Computed values

## Pt2NiTe6 (P-31m, No. 162)
SevenNet-0 (machine-learned potential) results
C11: 57.17 GPa
C12: 44.07 GPa
C13: 15.22 GPa
C33: 13.63 GPa
C44: -4.29 GPa
maximum phonon frequency at Γ (simulation cell): 173.8 1/cm

## GdCuO2 (R-3m, No. 166)
rigid-ion Morse (force field) results
remark: doubtful: it relaxed to a cell whose proportions differ from the given one's by over 8%
C11: 127.1 GPa
C12: 40.21 GPa
C13: 54.02 GPa
C33: 330.9 GPa
C44: -1.92 GPa